DFT results

DFT (r2SCAN) run on Hf2CrAl3 (P63/mmc) finished: calculated energy gap = 0.00 eV
DFT (r2SCAN) run on Y6Mg23Co (Fm-3m) finished: Y–Co nearest-neighbor distance = 2.71 angstrom, minimum Mg–Mg interatomic distance = 2.92 angstrom
DFT (r2SCAN) run on hexagonal ScHf₅Zr₃ (No. 193) finished: L* (CIELAB colour) = 78, a* value = -1, b* coordinate in CIELAB colour space = -3, CIELAB chroma = 3
DFT (r2SCAN) run on monoclinic La₃RhZn (No. 12) finished: hyperbolic window width = 0.00 eV, mean imaginary part of the interband dielectric function from 800 to 2500 nm = 47